Computed values

We ran DFT (PBE) on CaPbS2 (space group P4/mmm, #123) (remark: doubtful) and found that its CaS–PbS mixing energy (Fm-3m endmembers as reference) is 17.17 meV per atom.
When Ti2TaNbC4 (space group P4/mmm, #123) is calculated with r2SCAN meta-GGA, the lowest zone-center optical phonon frequency (negative if imaginary) is 135.7 cm^-1.
When chalcopyrite LiGaTe2 (space group I-42d, #122) (at 2 GPa) is calculated with PET-OMAD-S (machine-learned potential), the K0 is 38 GPa.
When ordered In0.5Al0.5P (space group P3m1, #156) is calculated with DFT (PBEsol), the volume per atom is 23 A^3/atom.